{"compound": "monoclinic Ca5P8 (calcium phosphide)", "space_group": "C2/m", "system": "ε_biax = +2% in the (001) plane, all other strains zero", "method": "DFT (LDA)", "electron band mass [mₑ]": 0.51}
{"compound": "triclinic C5H10N10O2", "space_group": "P-1", "method": "DFT (LDA)", "remark": "doubtful", "electron band mass [mₑ]": 5.75}
{"compound": "tetragonal BiTaO4 (bismuth orthotantalate)", "space_group": "P-4m2", "method": "mBJ", "electron band mass [mₑ]": 1.02}
{"compound": "C7H5NO5", "space_group": "P-1", "method": "rVV10", "electron band mass [mₑ]": 3.39}